First-principles data

When N occupying the oxygen site in a-Ga$_2$O$_3$ (O site, d(Ga–O) = 1.82, 1.87, 2.16 Å in the defect-free cell, E$_F$ = E$_{CBM}$, chemical potentials from ½N$_2$ and ½O$_2$) is calculated with DD-PBE0 (remark: a learned potential made the glass; not checked against measurements, and a related check on crystals missed; a single hole may be bound too weakly; one site in one model), the formation energy at charge 0 is 4.64 eV.